Calculations on the Al2CoRu(110) surface (P4/mmm) (8.2 Å film) with PW91 (remark: doubtful: it includes the strain energy of another functional's geometry) yield a surface energy γ of 2.27 J m⁻².
With TPSS, we obtain for a two-dimensional (2D) nanosheet of IScTe (remark: doubtful) an E_vac − E_CBM of 4.46 eV.
Calculations on Bi substituting for Te in HgZnTe2 (P-4m2) (5% Bi) with hybrid DFT (HSE06) yield a maximum local spin moment of 0.221 Bohr magnetons.
With DFT (PBE), we obtain for the LaO(110) surface (Fm-3m) (7.2 Å film) a work function φ of 2.36 eV.
Calculations on the CdLi(10-10) surface (R-3m) (4.3 Å film) with DFT (PBEsol) (remark: doubtful) yield a N(E) within ~0.2 eV of E_F of 0.503 states/eV per atom.
Calculations on Ag2Cu2In3Sn (Pmm2) with DFT (LDA) (remark: doubtful: it includes the strain energy of another functional's geometry) yield a Cu4In3Sn–Ag4In3Sn mixing energy (Pmm2 endmembers as reference) of 27.94 meV/atom.
Calculations on AlAuTe2 (R3m) with SevenNet-0 (machine-learned potential) yield an elastic stiffness c44 of 7.74 GPa, a Poisson's ratio ν_H in the Hill approximation of 0.413, an aggregate compressional wave velocity V_P of 2.961 km/s, a transverse wave speed c_T in a polycrystalline solid of 1.142 km/s and a Debye temperature (elastic) of 122.3 K.
Calculations on Pb-site Ga in rock-salt PbSe (Fm-3m) (1 in 16) with r²SCAN+rVV10 (remark: doubtful) yield a net spin magnetisation per cell of 0.407 Bohr magnetons and a maximum local spin moment of 0.099 Bohr magnetons.
Calculations on ordered InAlSe1.5S1.5 (C2) with DFT (PBEsol) yield an electron band mass of 0.09 mₑ.
With rVV10, we obtain for a sheet of VSnS4 (C2/m) (2 layers) a N(E) within ~0.2 eV of E_F of 0.382 states/eV per atom, a spin polarization P close to the Fermi level of 68.75 % and a maximum local spin moment of 0.686 Bohr magnetons.
Calculations on the Fe4Ni(100) surface (C2/m) (5.7 Å film) with AM05 yield a N(E) within ~0.2 eV of E_F of 1.093 states/eV per atom, a spin polarization P close to the Fermi level of -64.16 % and a maximum local spin moment of 2.953 Bohr magnetons.
With DFT (PBE), we obtain for the Cu(001) surface (Fm-3m) (10.9 Å film) a work function φ of 4.46 eV. When it is measured, the work function is 4.6 eV (single crystal, (001) face).
Calculations on S-site Br (site 1 of 3) in Pb4S5Sn (R-3m) (20% Br) with DFT (LDA) yield a calculated HOMO-LUMO energy gap ΔE_HL of 0.000 eV.
With DFT (PBE), we obtain for the α-Ga2O3(0001) surface (9.0 Å film) an IP of 7.05 eV.
With DFT (r2SCAN), we obtain for NaNbO3 (R3c) a highest zone-center phonon frequency of the computed cell of 916.2 cm-1.
Calculations on the GeSiTi(100) surface (Fdd2) (4.9 Å film) with SevenNet-0 (machine-learned potential) yield a surface energy γ of 1.01 J m⁻².
Calculations on the CSi3(11-20) surface (P3m1) (10.1 Å film) with DFT (r2SCAN) yield a surface energy γ of 0.61 J m⁻².
Calculations on Co2Si2Zr (I4/mmm) with PET-OMat-S (machine-learned potential) yield an average volume per atom of 13.6 Å^3/atom.
With DFT (PBE), we obtain for ordered Al0.5Ga0.5Sb (P-4m2) an average volume per atom of 30.1 Å^3/atom.
With DFT (PBE), we obtain for the (111) surface of Ru (Fm-3m) (10.9 Å film) a surface energy γ of 2.32 J m⁻².
With DFT (PBEsol), we obtain for the Cu2Pd5(100) surface (C2/m) (10.9 Å film) a N(E) within ~0.2 eV of E_F of 1.348 states/eV per atom.
With DFT (PBE), we obtain for a sheet of BP an IP of 5.23 eV.
With PET-OMAD-S+D3(BJ) (machine-learned potential), we obtain for ordered HfS1.5Se0.5 (Cm) (remark: without LO-TO splitting) a top zone-centre optical mode of 321 cm-1.
With DFT (PBEsol), we obtain for MgCd3O4 (Pm-3m) (remark: doubtful) a N(E) within ~0.4 eV of E_F of 0.028 states/eV per atom.